Within r²SCAN+rVV10, a C atom (bonded to 2 F, and to N and Al of the surface) of intact adsorbed CF2 on pristine AlN(10-10) (adsorbed at a surface density of 1.08 × 10¹⁴ per cm²) (remark: at best metastable, as a reacted form is lower) is found to have a bond distance R(C–F) of 1.39 Å, a bond length between adsorbate C and surface N of 1.50 Å, a bond length between adsorbate C and surface Al of 2.14 Å and a perpendicular height above the outermost heavy atom of the adsorbate-free substrate of 1.2 Å.